DFT results

GGA-PBEsol gives GdAgPb [P6_3/mmc] (remark: doubtful) a density of states N(E) averaged over approximately EF ± 0.2 eV of 0.736 states/eV per atom and a spin polarization P close to the Fermi level of -41.04 %.
GGA-PBE predicts that Fe2CoNi [P4/mmm] (biaxially strained by +0.5% in the (001) plane) has a density of states N(E) averaged over approximately EF ± 0.2 eV of 1.197 states/eV per atom, a spin polarization P close to the Fermi level of -72.93 %, a largest on-site spin moment of 2.822 μB, a strain energy Es of 0.235 meV per atom and a mean in-plane stress σ∥ (positive = tensile) of 0.593 GPa.
r2SCAN+D3(BJ)-ATM gives CuInO2 [P3m1] a density of states N(E) averaged over approximately EF ± 0.2 eV of 0.402 states/eV per atom and a Fermi-surface average of vF of 1.986 10⁵ m/s.
r²SCAN gives TiHfCN [P4/mmm] (-1% biaxial strain in the (001) plane) a density of states N(E) averaged over approximately EF ± 0.2 eV of 0.290 states/eV per atom, a Fermi-surface average of vF of 6.838 10⁵ m/s, a strain energy Es of 4.449 meV per atom and a mean in-plane stress σ∥ (positive = tensile) of -6.483 GPa.